- Ti2In intermetallic (space group Cmcm, no. 63): hybrid DFT (HSE06) DOS within ~0.4 eV of E_F 0.599 states/eV per atom
- BaGaO8P2 (space group C2/m, no. 12), Si on the P site (Si_P), 1 out of 6: optB88-vdW DOS within ~0.4 eV of E_F 0.741 states/eV per atom
- SrInSn4 (space group Immm): WC DOS within ~0.4 eV of E_F 0.452 states/eV per atom
- Ba3Pt7Cu2 intermetallic (space group R-3m, no. 166), neutral Ba monovacancy (V_Ba) (20-fold site), 36-atom supercell: vdW-DF2 DOS within ~0.4 eV of E_F 0.456 states/eV per atom
- titanium niobium tantalum carbide TiNb4TaC6 (space group P1, no. 1), neutral C monovacancy (V_C) (next to 5 Nb and 1 Ta), 36-atom supercell: r²SCAN+SOC DOS within ~0.4 eV of E_F 0.327 states/eV per atom
- Ni2ZnAl2 (space group P4/mbm), neutral Al-on-Ni antisite, 30-atom cell: DFT-LDA DOS within ~0.4 eV of E_F 0.260 states/eV per atom
- Pt2Pd5 intermetallic (space group C2/m, no. 12), neutral Pd monovacancy (V_Pd) (next to 9 Pd and 3 Pt), 28-atom supercell: DFT (PBEsol) DOS within ~0.4 eV of E_F 1.599 states/eV per atom
- yttrium tungsten oxide YWO4 (space group Cmmm, no. 65), neutral W-on-Y antisite (W_Y), 24-atom supercell: HSEsol+SOC DOS within ~0.4 eV of E_F 0.198 states/eV per atom